reaction RuCp2* → Ru(cyclo[CCHCHCHCH])(Cp)* + H* on Ru(0001) precovered with 5.0 O per nm², A = 1.59 nm² / r2SCAN+rVV10//rev-vdW-DF2 (remark: the same calculation in rev-vdW-DF2 missed its lab check on clean surfaces' barriers) / forward activation barrier from the adsorbed reactant: 0.31 eV / change in transition-state energy from the clean surface, with both energies relative to the gas: 0.18 eV
CH$_{3}$C(CH)CH* → CH$_{3}$CCH* + CH* on Mo(110) / r2SCAN+rVV10//rev-vdW-DF2 (remark: the same calculation in rev-vdW-DF2 missed its lab check) / forward activation barrier from the adsorbed reactant: 0.24 eV